DFT (r2SCAN) predicts that monoclinic CaZn2Ga4 (C2/m, monoclinic) has an average Bader volume of Ca of 13.9 Å^3, an average Bader volume of Zn of 16.8 Å^3 and an average Bader volume of Ga of 20.4 Å^3.

DFT (r2SCAN) predicts that orthorhombic Ag4AuGa (Amm2, orthorhombic) has an average Bader volume of Ag of 16.9 Å^3, an average Bader volume of Au of 19.5 Å^3 and an average Bader volume of Ga of 15.7 Å^3.

DFT (r2SCAN) predicts that monoclinic Pd2Te2Se (P2_1/m, monoclinic) has an average Bader volume of Pd of 17.5 Å^3, an average Bader volume of Te of 27.7 Å^3 and an average Bader volume of Se of 23.9 Å^3.

r²SCAN+rVV10 predicts that rhombohedral BaThAs2 (R-3m, rhombohedral) has an average Bader volume of Ba of 28.4 Å^3, an average Bader volume of Th of 23.8 Å^3 and an average Bader volume of As of 37.2 Å^3.

DFT (r2SCAN) gives tetragonal ScPt6Sb (P4/mmm, tetragonal) an average Bader volume of Sc of 9.1 Å^3, an average Bader volume of Pt of 17.5 Å^3 and an average Bader volume of Sb of 15.1 Å^3.

r²SCAN+U+rVV10 gives triclinic KTiBr3 (P1, triclinic) an average Bader volume of K of 23.0 Å^3, an average Bader volume of Ti of 12.4 Å^3 and an average Bader volume of Br of 38.5 Å^3.

r²SCAN+rVV10 gives orthorhombic Sr2AgZrSe5 (Cmc2_1, orthorhombic) an average Bader volume of Ag of 20.7 Å^3, an average Bader volume of Sr of 19.0 Å^3, an average Bader volume of Zr of 13.8 Å^3 and an average Bader volume of Se of 31.5 Å^3.

r²SCAN+rVV10 predicts that rhombohedral InGe6Se8 (R-3, rhombohedral) has an average Bader volume of In of 16.6 Å^3, an average Bader volume of Ge of 20.0 Å^3 and an average Bader volume of Se of 29.9 Å^3.

DFT (r2SCAN) gives SrCa2In2Ge (Cmcm) an average Bader volume of Sr of 21.7 Å^3, an average Bader volume of Ca of 16.8 Å^3, an average Bader volume of In of 43.5 Å^3 and an average Bader volume of Ge of 40.3 Å^3.

r²SCAN+rVV10 predicts that monoclinic La4N2TeSe2 (C2/m, monoclinic) has an average Bader volume of La of 23.4 Å^3, an average Bader volume of N of 16.4 Å^3, an average Bader volume of Te of 45.1 Å^3 and an average Bader volume of Se of 40.7 Å^3.

r²SCAN+rVV10 predicts that orthorhombic K3AsS4 (Pnma, orthorhombic) has an average Bader volume of K of 21.7 Å^3, an average Bader volume of As of 14.2 Å^3 and an average Bader volume of S of 35.2 Å^3.

DFT (r2SCAN) gives La2Si (Pnma) an average Bader volume of La of 27.8 Å^3 and an average Bader volume of Si of 35.2 Å^3.

DFT (r2SCAN) gives Ba4Pd3Ag (Pmm2) an average Bader volume of Ba of 30.3 Å^3, an average Bader volume of Pd of 33.6 Å^3 and an average Bader volume of Ag of 33.6 Å^3.

DFT (r2SCAN) gives Sr3Au2In4 (C2/m) an average Bader volume of Sr of 20.1 Å^3, an average Bader volume of Au of 34.2 Å^3 and an average Bader volume of In of 30.9 Å^3.

DFT (r2SCAN) gives NbMo2Si6 (C222) an average Bader volume of Nb of 13.1 Å^3, an average Bader volume of Mo of 14.5 Å^3 and an average Bader volume of Si of 13.5 Å^3.

r²SCAN+rVV10 gives trigonal Hg9O2F14 (P-3, trigonal) an average Bader volume of Hg of 18.5 Å^3, an average Bader volume of O of 12.1 Å^3 and an average Bader volume of F of 13.4 Å^3.

DFT (r2SCAN) gives Rh3Ir4 (I4/mmm) an average Bader volume of Rh of 13.5 Å^3 and an average Bader volume of Ir of 14.4 Å^3.

DFT (r2SCAN) predicts that cubic Ba2IrTaO6 (Fm-3m, cubic) has an average Bader volume of Ba of 20.8 Å^3, an average Bader volume of Ir of 12.9 Å^3, an average Bader volume of Ta of 8.9 Å^3 and an average Bader volume of O of 11.7 Å^3.

r²SCAN+rVV10 predicts that hexagonal MoSe2 (P-6m2, hexagonal) has an average Bader volume of Mo of 13.8 Å^3 and an average Bader volume of Se of 26.9 Å^3.

DFT (r2SCAN) predicts that tetragonal Y7Pd2Zn (P4/mbm, tetragonal) has an average Bader volume of Y of 23.3 Å^3, an average Bader volume of Pd of 35.0 Å^3 and an average Bader volume of Zn of 36.1 Å^3.

DFT (r2SCAN) predicts that monoclinic ordered AgTe0.5S1.5 (Cc, monoclinic) has an average Bader volume of Ag of 21.5 Å^3, an average Bader volume of Te of 23.5 Å^3 and an average Bader volume of S of 25.1 Å^3.

DFT (r2SCAN) gives Cu2Ag5 (C2/m) an average Bader volume of Cu of 12.5 Å^3 and an average Bader volume of Ag of 16.9 Å^3.

r²SCAN+U predicts that monoclinic Fe2Al9Si4O24 (C2/m, monoclinic) has an average Bader volume of Fe of 9.7 Å^3, an average Bader volume of Al of 3.2 Å^3, an average Bader volume of Si of 2.8 Å^3 and an average Bader volume of O of 12.8 Å^3.

DFT (r2SCAN) gives tetragonal Hf3Pd12Al (P4/mmm, tetragonal) an average Bader volume of Hf of 12.3 Å^3, an average Bader volume of Pd of 16.9 Å^3 and an average Bader volume of Al of 8.2 Å^3.